Calculated properties

- N on O's site with added H near the interface of amorphous Al2O3 on β-Ga2O3(-201), 5.9 Å into the β-Ga2O3 from interface 1: HSE (remark: one site in one model; its depth differs with its charge; not checked against measurements) binding energy (positive if bound) relative to interstitial H 4.3 Å into the β-Ga2O3 (Fermi level at the VBM of β-Ga2O3) -0.87 eV, binding energy (positive if bound) relative to interstitial H 4.3 Å into the β-Ga2O3 (Fermi level at mid-gap of β-Ga2O3) 0.63 eV, binding energy (positive if bound) relative to interstitial H 4.3 Å into the β-Ga2O3 (Fermi level at the CBM of β-Ga2O3) 0.63 eV